We ran r2SCAN+rVV10 on Rb2SnI5 (Cm) and found that its Drude plasma frequency is 1.77 eV, its Fermi velocity vF (rms) is 5.28 ×10⁵ m/s, its product of resistivity and mean free path is 84.8 ×10⁻¹⁶ Ω m², its lowest free-carrier plasma energy is 0.35 eV, its ωp,max is 2.99 eV and its ρλ product along the best axis is 29.8 ×10⁻¹⁶ Ω m².